{"formula": "hexagonal boron nitride", "case": "H interstitial defect neighboring a H interstitial defect, at the measured lattice, charge +1, spin 1/2, about Cs symmetry, nucleus: B with 3 N at 1.44 to 1.45 Å, 3.03 Å from the atom with the most spin, mean of 2 alike", "xc": "DD-PBE0 on HSE06 geometries", "remark": "this charge is never the stable one", "¹¹B Fermi contact term A_iso [MHz]": -5.44, "¹¹B anisotropic hyperfine constant b (A∥ = a + 2b) [MHz]": 0.97, "boron-11 quadrupole coupling constant (QCC) [MHz]": 3.68, "Voronoi atomic spin population ρ [electrons]": 0.002}
{"formula": "β-silicon carbide", "case": "B atom occupying a Si lattice site, 3C polytype, charge 0, spin 1/2, about C3v symmetry, nucleus: B with 3 C at 1.65 to 1.66 Å, part of the defect, 2.42 Å from the atom with the most spin", "xc": "HSE06", "remark": "in a test radical the isotropic part was over 25% off the all-electron value", "¹¹B Fermi contact term A_iso [MHz]": -2.14, "¹¹B anisotropic hyperfine constant b (A∥ = a + 2b) [MHz]": 2.19}